DFT results

a-VSi2, melt-quenched
functional: GGA-PBEsol
remark: not fully relaxed; a learned potential made the glass
typical distance from V to the nearest V: 2.73 Å
typical distance from V to the nearest Si: 2.41 Å
typical distance from Si to the nearest Si: 2.41 Å